Calculated properties

1. Ir3Si in I4/mcm, (001) surface: r2SCAN surface energy per unit area 2.79 J/m^2
2. ZrTi2Ge in P42/n: r2SCAN formation enthalpy -0.51 eV/atom